Compound; Symmetry; System; Method; Remark; Result
3C-gallium monophosphide; -; P vacancy defect, charge -3, atom: Ga with 3 P at 2.42 to 2.57 Å and 2 Ga at 2.84 Å, 1.8 Å from the defect; DFT (r2SCAN); "metastable, as the same atoms form a lower defect; the vacancy's electrons may be shared out unevenly"; "QTAIM atomic charge of Ga in the ground state 0.46 e; defect-induced change in the Bader charge on gallium -0.34 e"
ordered Hf0.5Zr0.5O2; Pc; Ta–Ga defect pair (Ta(Hf)–Ga(Hf)), polar orthorhombic phase, Hf and Zr in alternate (001) planes, charge -2, atom: Ga with 5 O at 1.99 to 2.47 Å, part of the defect; DFT (r2SCAN); -; QTAIM atomic charge of Ga in the ground state 1.06 e